Calculated properties

1. Pd2PtAl6 (space group Immm), (101) surface: PET-MAD adsorption energy of whole H2O by a learned potential, which relaxed the structures -0.73 eV